DFT results

Compound & System & Functional & Remark & Result \\
\hline
amorphous oxide of Ga and Zn in the atomic ratio 5:1 & Ga atom (bonded to 4 O at 1.85 to 1.95 Å), quenched, defect-free, sample ID 5 & r2SCAN meta-GGA & such values missed their lab check; a learned potential made the glass & quadrupole coupling C_Q of ⁷¹Ga 29.4 MHz; field-gradient asymmetry η 0.55 \\
Ga$_2$O$_3$ in the amorphous phase & Ga atom (bonded to 5 O; 3.37 Å from the defect) at an O vacancy (charge +2; the missing O was bonded to 2 Ga; nearest metals Ga at 2.5 Å, Ga at 2.9 Å, Ga at 3.2 Å, Ga at 3.4 Å and Ga at 3.6 Å) & LAK on r²SCAN geometries & such values missed their lab check; a learned potential made the glass; includes a lasting rearrangement of the glass & quadrupole coupling C_Q of ⁷¹Ga -20.8 MHz \\
amorphous In-Ga oxide (In:Ga = 1:5) & Ga atom (bonded to 4 O; to 5 O without the defect; 3.34 Å from the defect) at interstitial H (charge -1; as a hydroxyl; nearest metals Ga at 2.3 Å, Ga at 2.6 Å, In at 2.7 Å, Ga at 2.8 Å and Ga at 3.1 Å) & r2SCAN meta-GGA & such values missed their lab check; a learned potential made the glass; metals trap two of the electrons, and in HSE06 such forms are almost never as stable as charge +1 & quadrupole coupling C_Q of ⁷¹Ga 26.2 MHz; field-gradient asymmetry η 0.55 \\
amorphous In-Ga-Zn-O (In:Ga:Zn = 1:4:1) & Ga atom (bonded to 5 O at 1.86 to 2.09 Å), quenched, defect-free, sample ID 8 & HSE06 on r²SCAN geometries & such values missed their lab check; a learned potential made the glass & quadrupole coupling C_Q of ⁷¹Ga 15.0 MHz \\
amorphous Ga-Zn oxide (Ga:Zn = 1:1) & Ga atom (bonded to 4 O; 3.84 Å from the defect) at interstitial H (charge -1; as H on metal; nearest metals Zn at 1.6 Å, Zn at 1.8 Å, Ga at 2.9 Å, Zn at 3.2 Å and Zn at 3.3 Å) & HSE06 on r²SCAN geometries & such values missed their lab check; a learned potential made the glass; usually not the lowest form at this charge & quadrupole coupling C_Q of ⁷¹Ga -25.9 MHz \\
amorphous Ga-Zn oxide (Ga:Zn = 2:1) & Ga atom (bonded to 5 O; to 4 O without the defect; 3.75 Å from the defect) at an O vacancy (charge +2; the missing O was bonded to 2 Ga and 1 Zn; nearest metals Ga at 1.9 Å, Ga at 2.2 Å, Zn at 2.5 Å, Ga at 3.4 Å and Ga at 3.5 Å) & LAK on r²SCAN geometries & such values missed their lab check; a learned potential made the glass & quadrupole coupling C_Q of ⁷¹Ga -8.9 MHz \\
amorphous oxide of In and Ga in the atomic ratio 1:2 & Ga atom (bonded to 4 O at 1.87 to 1.92 Å), quenched, defect-free, sample ID 3 & r2SCAN meta-GGA & such values missed their lab check; a learned potential made the glass & quadrupole coupling C_Q of ⁷¹Ga -12.8 MHz; field-gradient asymmetry η 0.83 \\
amorphous In-Ga-Zn-O (In:Ga:Zn = 3:1:1) & Ga atom (bonded to 4 O; 3.31 Å from the defect) at an O vacancy holding two H (charge +2; as one H on metal and a hydroxyl; the missing O was bonded to 2 In and 1 Ga; nearest metals Ga at 1.7 Å, In at 2.3 Å, In at 2.9 Å, In at 3.3 Å and Zn at 3.4 Å) & r2SCAN meta-GGA & such values missed their lab check; a learned potential made the glass; includes a lasting rearrangement of the glass & quadrupole coupling C_Q of ⁷¹Ga -16.6 MHz; field-gradient asymmetry η 0.60 \\